Simulation summary

IrPtGeSi (Pm), +2.4% biaxial strain in the (001) plane by PET-OMAD-S (machine-learned potential) → V/N 15.4 Å^3/atom
BaSrTi2O6 (Amm2) by GGA-PBE → V/N 12.9 Å^3/atom
3R-MoSSe, (0001) in-plane biaxial strain of -1% by optB88-vdW → V/N 19.6 Å^3/atom
MgCd5S3Te3 (Pm), (001) in-plane biaxial strain of +3.6% by PET-OMat-S (machine-learned potential) → V/N 31.6 Å^3/atom
BaSrZrTiO6 (F-43m), (001) in-plane biaxial strain of -2% by MACE-MPA-0 (machine-learned potential) → V/N 13.5 Å^3/atom
FeMnSSe (R3m) by GGA-PBEsol → V/N 14.4 Å^3/atom
ordered Ga0.5Al0.5Sb (R3m), pressure: 3 GPa by GGA-PBEsol → V/N 27.6 Å^3/atom
ordered Sn0.2Ge0.4Si0.4 (R3m), pressure: 1 GPa by GFN1-xTB (tight binding) → V/N 24.5 Å^3/atom